With PBEsol+D3(BJ), we obtain for a (100) slab of ordered GaSe0.5S0.5 in No. 31 (9.3 Å film) an electron affinity (EA) of 4.13 eV.
Calculations on a neutral aluminum monovacancy in ScAl2N3 in No. 71 (30-atom cell) with LAK (remark: doubtful: the moment doesn't fit the electron count, so bands are partly filled on this k-mesh) yield a total magnetization of the cell of 1.875 μ_B and a max. atomic spin moment m_s of 0.404 μ_B.
Calculations on the (11-20) surface of Al3N2As in P3m1 (4.9 Å film) with DFT (PBEsol) yield a theoretical band-gap energy of 0.40 eV.
Calculations on a (001) slab of rock-salt LuN (11.7 Å film) with DFT (PBE) yield a work function of 2.80 eV.
Calculations on the (11-20) surface of ZrTiN2 in P-6m2 (4.6 Å film) with DFT (PBEsol) yield a work function of 2.99 eV.
With DFT (PBE), we obtain for MnFeAlGaF10 in No. 8 a crystal density of 3.634 g/cm³, a mean nearest-neighbour (NN) spacing of 1.876 Å, a lattice parameter a of 9.958 Å, a length of lattice vector b of 3.713 Å, a length of lattice vector c of 9.987 Å and a conventional unit cell angle β of 100.4 degrees.
With HSE03, we obtain for a (11-20) slab of ordered HgSe0.5Te0.5 in No. 160 (4.6 Å film) an electron affinity (EA) of 3.82 eV.
Calculations on Si4Ge3C in No. 215 with PET-MAD-S 1.6 (machine-learned potential) yield a highest Γ-point phonon frequency of the simulation cell of 584.1 1/cm and a formation energy referenced to the F-43m phases of SiC and SiGe of 264.3 meV per atom.
With DFT (PBEsol), we obtain for a sheet of Sn2S3Se a lattice parameter a of 3.689 Å, a length of lattice vector b of 12.75 Å and a geometric thickness (center to center of the outermost atoms) of 3.281 Å.
Calculations on a sheet of B3P2N in No. 63 (2 layers) with rev-vdW-DF2 yield a mean nearest-neighbour (NN) spacing of 1.595 Å, a geometric thickness (center to center of the outermost atoms) of 3.471 Å and an avg. interlayer spacing of 3.454 Å.
Calculations on ordered GaP0.25As0.75 in No. 121 with DFT (PBE) yield a lattice parameter a of 5.686 Å and a length of lattice vector c of 11.37 Å.
With HSE06 hybrid DFT, we obtain for an antimony dopant on a tin site (next to 4 S and 2 Te) in ordered SnS1.5Te0.5 in No. 46 (1 in 8) (remark: doubtful) a total magnetization of the cell of 0.002 μ_B and a max. atomic spin moment m_s of 0.001 μ_B.
With r2SCAN meta-GGA, we obtain for a (100) slab of SiGe5 in No. 119 (4.0 Å film, hydrogen-capped) a surface energy referenced to the bulk and molecular H2 of 0.290 J/m^2.
Calculations on Mg2Zn4Se3Te3 in P3m1 with DFT (PBEsol) yield a lattice parameter a of 4.201 Å and a length of lattice vector c of 20.86 Å.
Calculations on a (110) slab of In6Al in No. 12 (9.6 Å film) with r2SCAN+D3(BJ)-ATM (remark: doubtful) yield a DOS near E_F (about ±0.2 eV) of 0.361 states/eV per atom.
With r2SCAN meta-GGA, we obtain for a (11-20) slab of CuPt-ordered Ga0.5Al0.5As (6.1 Å film) (remark: doubtful: it includes the strain energy of another functional's geometry) a surface energy per unit area of 0.84 J/m^2.
Calculations on a (110) slab of pyrite-type NiS2 in No. 205 (7.8 Å film) with revPBE yield a DOS near E_F (about ±0.2 eV) of 0.694 states/eV per atom.
With r2SCAN meta-GGA, we obtain for a (001) film of PtGa (about 8 Å thick, with Al for the outermost Pt) a theoretical band-gap energy of 0.00 eV.
Calculations on a neutral germanium monovacancy in ordered Ge1.5Si1.5N4 in No. 146 (28-atom cell) with DFT (PBE) yield a theoretical maximum gap around the Fermi energy of 2.382 eV and a theoretical HOMO-LUMO gap of 0.000 eV.
With PET-OMat-S (machine-learned potential), we obtain for HfZr2N3 in No. 164 (remark: without LO-TO splitting) a highest-frequency Γ mode without LO–TO splitting of 509 1/cm.
Calculations on a (100) slab of RuB2 in No. 59 (5.7 Å film) with DFT-LDA yield a DOS near E_F (about ±0.2 eV) of 0.364 states/eV per atom.
With DFT-LDA, we obtain for a neutral sulfur monovacancy (site 2 of 3) in WNbS3Te in No. 156 (24-atom cell) (remark: doubtful) a DOS near E_F (about ±0.4 eV) of 0.600 states/eV per atom.
Calculations on a (110) film of AuGaAl (about 11 Å thick) with WC yield a work function of 4.62 eV.
With HSE06 hybrid DFT, we obtain for the (001) surface of monoclinic HfO2 in P21/c (7.9 Å film) (remark: doubtful: a label or description may not fit the structure that was computed) an ionisation energy of 8.29 eV.
With DFT (PBEsol), we obtain for a (110) slab of AlCu in No. 123 (11.8 Å film) a surface energy per unit area of 1.28 J/m^2.
With DFT (PBEsol), we obtain for an oxygen dopant on a nitrogen site in wurtzite AlN (6.25% O) a lattice parameter a of 3.119 Å, a length of lattice vector c of 5.017 Å, an average distance from the dopant site to its 4 nearest neighbors of 1.956 Å and a ΔV_atom/V_atom of 1.004 %.
With PBE+D3(BJ), we obtain for Bi6Sb2SeSTe10 in No. 1 a crystal density of 7.401 g/cm³, a mean nearest-neighbour (NN) spacing of 2.977 Å, a lattice parameter a of 8.591 Å, a length of lattice vector b of 8.598 Å, a length of lattice vector c of 10.41 Å and an average distance from Se to its 3 nearest neighbors of 2.903 Å.
With r2SCAN meta-GGA, we obtain for the (11-20) surface of Si2GeSn in P3m1 (4.1 Å film, hydrogen-capped) a theoretical E_g (direct) of 3.370 eV.
With MEAM (force field), we obtain for the (110) surface of rock-salt NbC in Fm-3m (6.3 Å film) a surface energy per unit area of 2.58 J/m^2. As measured, NbC (Fm-3m) has a mean surface energy of 2.35 J/m².
Calculations on a (010) slab of ZrTiNiSi3 in No. 38 (3.7 Å film) with RPBE yield a DOS near E_F (about ±0.2 eV) of 1.066 states/eV per atom.
Calculations on Sr2HfTiO6 in No. 87 with SCAN (remark: doubtful: it includes the strain energy of another functional's geometry) yield a formation energy per atom of -3.64 eV/atom.
With optB88-vdW, we obtain for a sheet of Sb2SeTe2 in R3m (2 layers) a cleavage energy E_cl of 0.46 J/m^2.